Calculated properties

compound & symmetry & system & method & result \\
\hline
platinum telluride (PtTe$_{5}$) & #10 & (100) facet, t$_{film}$ = 15.3 Å & r2SCAN & mean distance to the nearest neighbour 2.754 Å; distance between the film's outermost nuclei 13.63 Å; shortest distance between two atoms 2.687 Å \\
Rb2CdGe & Cmcm & As substituting for Ge, 1 in 8 & PET-OMat-S (machine-learned potential) & substitution energy -0.7 eV \\
gadolinium ruthenium silicide (GdRuSi) & #129 & (100) facet, t$_{film}$ = 4.2 Å & v2-sregTM & work function 3.6 eV \\
silver thallium aluminum sulfide (Ag$_{2}$TlAlS$_{4}$) & #82 & zinc-on-silver substitution (site 1 of 2), 1/8 substitution & HSE06 & theoretical widest gap near the Fermi level 1.418 eV; theoretical gap between filled and empty levels 0.000 eV \\